Calculated properties

r²SCAN run on tetragonal TaCoNi2 (I-4m2, No. 119), (100) surface, t_film = 9.1 Å finished: density of states within about 0.2 eV of the Fermi energy = 0.974 states/eV per atom
r²SCAN run on Pt, (111)-oriented film, approximately 9 Å thick finished: density of states within about 0.2 eV of the Fermi energy = 1.760 states/eV per atom